{"compound": "NbIrNi4", "space_group": "F-43m, #216", "method": "MS-B86bl", "remark": "doubtful: it includes the strain energy of another functional's geometry", "ΔEf [eV per atom]": -0.28}
{"compound": "Ag2In2SeSTe2", "space_group": "R3m, #160", "system": "2/2 SL", "method": "LDA", "remark": "doubtful: it includes the strain energy of another functional's geometry", "ΔEf [eV per atom]": -0.18}
{"compound": "KO", "space_group": "Cmce, #64", "measured": "formation enthalpy -495.8 kJ/mol for K2O2 (298 K)", "method": "r2SCAN", "ΔEf [eV per atom]": -1.22}
{"compound": "NbAu4Ag", "space_group": "P4/mmm, #123", "method": "AM05", "remark": "doubtful: it includes the strain energy of another functional's geometry", "ΔEf [eV per atom]": -0.10}
{"compound": "Sr2Ca4SeTe5", "space_group": "C2/m, #12", "method": "HSE06", "ΔEf [eV per atom]": -1.91}
{"compound": "AgLaPd2Al2", "space_group": "P-3m1, #164", "method": "optB88-vdW", "remark": "doubtful: it includes the strain energy of another functional's geometry", "ΔEf [eV per atom]": -0.70}
{"compound": "LaCuZn2Ge", "space_group": "Imm2", "method": "PBEsol", "ΔEf [eV per atom]": -0.46}
{"compound": "NbAl", "space_group": "I41/amd", "method": "GAM", "remark": "doubtful: it includes the strain energy of another functional's geometry", "ΔEf [eV per atom]": -0.25}